Task: estimate the r2SCAN+D3, from the elastic constants result for ordered CdTe0.5Se0.5 (space group R3m, no. 160).
Answer: polycrystalline P-wave velocity VP 3.40 km/s, S-wave velocity VS of the polycrystalline aggregate 1.58 km/s and elastic Debye temperature 166 K

Q: What does r2SCAN+rVV10 give for the Y-Pd-Ag compound YPdAg (space group Pnma, no. 62)?
A: The atomic volume is 20.2 Å3/atom.